According to HISS, Ta3CrAl2C2 in P3m1 (biaxial ε∥ = +3%, (0001) plane) has a DOS within ~0.2 eV of EF of 0.203 states/eV per atom, a strain energy of 18.69 meV/atom and an average in-plane stress (σxx + σyy)/2 (tensile > 0) of 7.849 GPa. According to hybrid DFT (HSE06), Mo2W5 in R-3m (remark: without LO-TO splitting) has a highest phonon wavenumber at q = 0 (without LO–TO splitting) of 250 cm⁻¹. At the DFT-PBEsol level, Ru2NiAl4 in R-3m shows a DOS within ~0.2 eV of EF of 0.455 states/eV per atom, an arithmetic mean of the Voigt and Reuss shear moduli of 60.35 GPa, a VRH Young's modulus of 161.3 GPa, a single-crystal elastic constant C11 of 272.0 GPa, a single-crystal elastic constant C12 of 121.4 GPa and a single-crystal elastic constant C13 of 121.8 GPa. According to SCAN, Pd2Sn in P6_3/mmc has a DOS within ~0.2 eV of EF of 0.401 states/eV per atom. According to MACE-MPA-0 (machine-learned potential), MgBeZn2Se4 in Aem2 has a ΔEf of -0.9 eV atom⁻¹. According to MACE-MPA-0 (machine-learned potential), Hg2Zn3Se3Te2 in Cm has a bulk modulus B of 44 GPa. At the LAK level, HfPt3Se5Te3 in P3m1 shows a DOS within ~0.4 eV of EF of 0.272 states/eV per atom. At the hybrid DFT (HSE06) level, ordered MnSe0.5Te0.5 in P3m1 (using the Cd2SeTe cell parameters) shows a single-crystal elastic constant C44 of 13.60 GPa, a maximum atom-resolved spin moment of 4.725 μB, a Voigt-Reuss-Hill Poisson ratio ν_VRH of 0.293, a polycrystalline longitudinal elastic wave velocity vl of 3.564 km s⁻¹, a polycrystalline transverse sound velocity of 1.927 km s⁻¹ and an elastic-constant Debye temperature TD of 201.5 K. At the PET-OMat-S (machine-learned potential) level, Ca2CoNi3 in C2/m (using the Ca2CoPt3 cell parameters) shows an arithmetic mean of the Voigt and Reuss shear moduli of 24.75 GPa, a VRH Young's modulus of 62.27 GPa, a Voigt-Reuss-Hill Poisson ratio ν_VRH of 0.258, a polycrystalline longitudinal elastic wave velocity vl of 3.954 km s⁻¹, a polycrystalline transverse sound velocity of 2.258 km s⁻¹ and an elastic-constant Debye temperature TD of 285.2 K. At the DFT-PBEsol level, RbMgSb in P4/nmm shows a lowest optical-branch frequency at the BZ center (negative for an imaginary mode) of 62.31 cm⁻¹. According to hybrid DFT (HSE06), Rb3Na3Cd6AsP5 in P31m has a ΔEf of -0.4 eV atom⁻¹. At the DFT (r2SCAN) level, Hf2TlC MAX phase (uniaxial strain ε = +1.5% along [0001]) shows a DOS within ~0.2 eV of EF of 0.227 states/eV per atom, a strain energy of 2.594 meV/atom and an axial stress under uniaxial loading (tensile positive) of 3.274 GPa. At the DD-RSH-CAM level, K4Cu2AsSb in Amm2 shows a theoretical electronic band gap of 1.9 eV. At the TASK level, Pr2Zr2O5S2 in I4/mmm (at 5 GPa) shows a maximum atom-resolved spin moment of 1.853 μB. According to DFT-PBEsol, Y4RuNi3 in I4/mmm has a DOS within ~0.4 eV of EF of 0.607 states/eV per atom. At the hybrid DFT (HSE06) level, In2Al3AsP4 in R3m (biaxial ε∥ = -1.6%, (0001) plane) shows an electron band mass of 0.33 m₀. According to rev-vdW-DF2, Al2CuInO5 in P3m1 has a DOS within ~0.2 eV of EF of 0.573 states/eV per atom, a spin polarisation in the vicinity of the Fermi level of -29.97 % and a maximum atom-resolved spin moment of 0.091 μB. According to DFT (LDA), FeI4 in I-42m has a volume per atom of 33 A^3/atom. According to DFT-PBEsol, Zn3GeO4 in P1 has a volume per atom of 14 A^3/atom. According to SCAN, PtPd4Zn5 in P4/mmm has a DOS within ~0.2 eV of EF of 0.311 states/eV per atom. At the PBEsol+D3(BJ) level, Cu3ClI2 in Imm2 shows a bulk modulus B of 54 GPa. According to optB88-vdW, Rb4IrS4 in C2/m (using the Cs4IrS4 cell parameters) has a net magnetization of 0.3 μB per atom. At the DFT (r2SCAN) level, Au2CuGa in P4/mmm (using the Pt2CuGa cell parameters) shows an avg. NN distance rNN of 2.661 Å and an average distance from the Au site to its 12 nearest neighbors of 2.709 Å. At the r2SCAN+D3(BJ)-ATM level, C18H14O2S2 in P-1 (at 4 GPa) (remark: doubtful) shows a directionally averaged hole effective mass (harmonic mean) of 1.241 m₀. According to GAM, Ga2BN3 in Imm2 (at 7.5 GPa) has a directionally averaged hole effective mass (harmonic mean) of 0.499 m₀. At the PET-OMAD-S (machine-learned potential) level, Pb3Si4C2Ge5 in R3m shows a ΔEf of 0.6 eV atom⁻¹. According to DFT (r2SCAN), PtCoAl in P6_3/mmc (remark: doubtful) has a lowest optical-branch frequency at the BZ center (negative for an imaginary mode) of -520.5 cm⁻¹. According to PET-OMat-S (machine-learned potential), Y2GaAl in P4/mmm has an arithmetic mean of the Voigt and Reuss shear moduli of 29.16 GPa, a VRH Young's modulus of 76.07 GPa, a single-crystal elastic constant C11 of 77.40 GPa, a single-crystal elastic constant C12 of 58.89 GPa, a single-crystal elastic constant C13 of 58.78 GPa and a single-crystal elastic constant C33 of 75.38 GPa. At the TASK level, MgSiO3 post-perovskite in Cmcm (at 4.5 GPa) shows a 589 nm reflectivity of 6.091 %, a RI at 589 nm of 1.655, an absorption index k at 589 nm of 0.000, a RI at 193 nm of 1.756 and an absorption index k at 193 nm of 0.000. In experiments on MgSiO3 (clinoenstatite, P21/c) at ambient pressure, the refractive index is 1.654 (at 589 nm). According to hybrid DFT (HSE06), Al3AuO6 in P-1 (at 4 GPa) has a theoretical direct gap Eg,dir of 3.613 eV. At the PET-OMat-S (machine-learned potential) level, Y2Pt4PbGa in P-3m1 shows a volume per atom of 20 A^3/atom. According to PBEsol+DMFT, ordered Ta0.5Nb0.5 in I4_1/amd has a largest screened d-shell local moment in the paramagnetic phase of 0.125 μB, a highest instantaneous on-site magnetic moment of the d electrons of 1.734 μB and a m*/m_band of 1.058.